Simulation summary

Compound  Symmetry  System  Functional  dNN(Na), bulk, q = -2 [Å]  Löwdin atomic charge on Na in the bulk (q = -2) [e]
gallium nitride (GaN)  #186  sodium on the gallium sublattice at a threading mixed dislocation with b = 1/3⟨11-23⟩, Burgers vector 1/3⟨11-23⟩, line along [0001], glide plane (1-100), lowest core structure found, one defect per 10.4 Å of line  r²SCAN  2.2  0.80